Computed values

When Sn(NMe2)4 adsorbed on fluorinated monoclinic HfO2(001), with 7.6 bridging F per nm² (coverage 0.95 per nm², intact) is calculated with r²SCAN+rVV10 (remark: one of several forms of this termination; the surface is metastable, as it has a lower form), the shortest bond from adsorbate N to surface Hf is 2.27 Å, the shortest bond from adsorbate Sn to surface O is 2.15 Å, the largest adsorption-induced change in Sn-N bond length is 0.240 Å, the largest adsorption-induced change in C-N bond length is 0.036 Å and the largest adsorption-induced change in C-H bond length is -0.015 Å.